Simulation summary

At the DFT (r2SCAN) level, a dilute S solute in Hf4Zr3N8 (space group C2/m) shows a solution energy of S on the N site of 0.08 eV, a heat of solution of sulfur on the nitrogen sublattice at the solubility limit of 2.18 eV and a misfit volume of substitutional sulfur on the nitrogen sublattice of 8.5 Å^3.
At the DFT (r2SCAN) level, a dilute S solute in Hf2InN (space group P63/mmc) shows a solution energy of S on the N site of -1.84 eV, a heat of solution of sulfur on the nitrogen sublattice at the solubility limit of 1.32 eV and a misfit volume of substitutional sulfur on the nitrogen sublattice of 11.8 Å^3.
At the DFT (r2SCAN) level, a dilute S solute in Ga2Hf5N3 (space group R-3m) shows a solution energy of S on the N site of -0.88 eV, a heat of solution of sulfur on the nitrogen sublattice at the solubility limit of 1.87 eV and a misfit volume of substitutional sulfur on the nitrogen sublattice of 10.8 Å^3.
At the DFT (r2SCAN) level, a dilute S solute in epsilon-TaN (space group P-62m) shows a solution energy of S on the N site of 1.71 eV, a heat of solution of sulfur on the nitrogen sublattice at the solubility limit of 3.48 eV and a misfit volume of substitutional sulfur on the nitrogen sublattice of 10.9 Å^3.